Calculated properties

Q: What does r2SCAN+rVV10 give for YSc2Te3 [P63/mmc]?
A: The mean atomic volume is 26.6 Å³/atom.

Q: What does DFT (r2SCAN) give for alpha-Al2O3?
A: The mass density is 3.99 g/cm³, the E_hull (compound itself excluded from the hull) is -313 meV per atom and the cohesive energy (E_coh) is 6.45 eV atom⁻¹.
Experimentally, it has a density of 3.97 g/cm³ (α, theoretical density) and a cohesive energy of 3052 kJ/mol (α, 0 K, from formation enthalpies).

Task: estimate the r2SCAN+rVV10 result for LaOCl(001) [P4/nmm] grown on InSe(0001) [P63/mmc].
Answer: work of separation 0.188 J/m^2, shortest interatomic distance across the interface 3.45 Å and interface dipole 0.0702 eV

Q: What does r2SCAN+rVV10 with HSE06 band edges give for Ca2SnO4(010) [Pbam] covered by SrF2(110) [Fm-3m]?
A: The VBM of SrF2 relative to Ca2SnO4 is -2.64 eV and the CBM of SrF2 relative to Ca2SnO4 is 1.96 eV.

Task: estimate the a dielectric-dependent hybrid+SOC result for NaTa0.5Sb0.5O3/PbTiO3 on LaGaO3(001) (remark: this method failed a lab check: barrier for electrons).
Answer: CBM of PbTiO3 relative to NaTa0.5Sb0.5O3 -1.17 eV

Task: estimate the r2SCAN+rVV10 result for I4/mmm In(101) on F-43m CuI(111)A, fit 2 (remark: this method failed a lab check: work of separation).
Answer: work of separation 0.587 J/m^2

Q: What does r2SCAN+rVV10 give for GaS(0001) [P63/mmc] grown on YVO4(100) [I41/amd]?
A: The work of separation is 0.319 J/m^2, the shortest interatomic distance across the interface is 2.93 Å and the interface dipole is -0.105 eV.

Task: estimate the DFT (r2SCAN) result for BeGa2SnP4 [I-42m].
Answer: calculated band gap 1.45 eV

Q: What does a dielectric-dependent hybrid+SOC give for a NaSbO3/PbGeO3 heterostructure, strained to CaTiO3 (001)?
A: The VBM of NaSbO3 relative to PbGeO3 is -1.87 eV, the calculated E_g(NaSbO3) is 3.93 eV and the calculated E_g(PbGeO3) is 0.847 eV.

Q: What does r2SCAN+rVV10 with HSE06 band edges give for Pm-3m Mg3NF3(100) on Fm-3m LiBr(100)?
A: The VBM of Mg3NF3 relative to LiBr is -0.0185 eV and the CBM of Mg3NF3 relative to LiBr is -0.669 eV.

Q: What does r2SCAN+rVV10 give for Pm-3m KMgF3(100) on I4/mmm La2O2Te(101), fit 2?
A: The work of separation is 1.01 J/m^2, the shortest interatomic distance across the interface is 2.04 Å and the interface dipole is 0.900 eV.

Task: estimate the r2SCAN+rVV10 with HSE06 band edges result for MnPd(001) [P4/mmm] on top of MgO(100) [Fm-3m] (remark: this method failed a lab check: a barrier's change between two metals on one substrate).
Answer: Φ_Bn 1.64 eV and Φ_Bp 5.05 eV

Q: What does HSE06+SOC give for an In0.8125Ga0.1875As0.6875P0.3125/In0.4375Al0.4375Ga0.125As0.1875P0.8125 heterostructure, strained to InP (001)?
A: The CBM of In0.4375Al0.4375Ga0.125As0.1875P0.8125 relative to In0.8125Ga0.1875As0.6875P0.3125 is 0.654 eV, the VBM of In0.8125Ga0.1875As0.6875P0.3125 relative to In0.4375Al0.4375Ga0.125As0.1875P0.8125 is 0.342 eV, the calculated E_g(In0.8125Ga0.1875As0.6875P0.3125) is 0.728 eV and the calculated E_g(In0.4375Al0.4375Ga0.125As0.1875P0.8125) is 1.72 eV.

Q: What does r2SCAN+rVV10 give for Ru(0001) [P63/mmc] grown on CaGa4O7(100) [C2/c] (remark: this method failed a lab check: work of separation)?
A: The work of separation is 2.16 J/m^2.

Task: estimate the a dielectric-dependent hybrid+SOC result for a NaSbO3/KxNa1−xTaO3 (x = 0.5) heterostructure, strained to SrTiO3 (001).
Answer: VBM of NaSbO3 relative to K0.5Na0.5TaO3 -0.556 eV, calculated E_g(NaSbO3) 3.31 eV and calculated E_g(K0.5Na0.5TaO3) 4.01 eV

Task: estimate the r2SCAN+rVV10 result for Fm-3m Ir(111) on Fm-3m ZrC(100), fit 2.
Answer: work of separation 3.53 J/m^2, shortest interatomic distance across the interface 2.06 Å and V_CPD 1.48 eV